1. GaAlGe$_{2}$Te$_{2}$ [P$\bar{3}$m1, no. 164]: DD-RSH-CAM with spin-orbit coupling theoretical VBM–CBM gap 1.27 eV
2. Rb$_{2}$LuInBr$_{6}$ [P2$_{1}$/c, no. 14]: hybrid DFT (HSE06) theoretical VBM–CBM gap 3.93 eV
3. WO$_{3}$ [Pnma, no. 62]: hybrid DFT (HSE06) theoretical VBM–CBM gap 2.60 eV; vs measured: WO3 (P21/c): band gap 2.8 eV (approximate)
4. Rb3AuC4 [R-3m]: an optimally tuned hybrid with spin-orbit coupling theoretical VBM–CBM gap 5.19 eV
5. MnO(OH) [Cc, no. 9]: r²SCAN+U+rVV10 theoretical VBM–CBM gap 0.38 eV
6. AgBa$_{2}$SbO$_{6}$ [I4/m, no. 87]: r²SCAN+rVV10 theoretical VBM–CBM gap 1.00 eV
7. Ra$_{2}$OSe [P4/nmm, no. 129]: hybrid DFT (HSE06) theoretical VBM–CBM gap 2.92 eV
8. Nb$_{2}$V$_{2}$IrAl [Cmcm, no. 63]: DFT (r2SCAN) theoretical VBM–CBM gap 0.00 eV
9. Cs2CrSe2 [Cmcm]: DFT-PBE theoretical VBM–CBM gap 1.16 eV
10. CsNaTe$_{2}$ [I4/mcm, no. 140]: r²SCAN+rVV10 theoretical VBM–CBM gap 0.90 eV
11. Sr2CoMnO6 [I4/mmm]: r²SCAN+U theoretical VBM–CBM gap 0.00 eV
12. HgAu2O2 [P41212]: r²SCAN+rVV10 theoretical VBM–CBM gap 0.00 eV